Computed values

crystal  symmetry  theory  calculated Eg [eV]
LiAgMgC₂O₆  P1  HSE06@PBE  4.35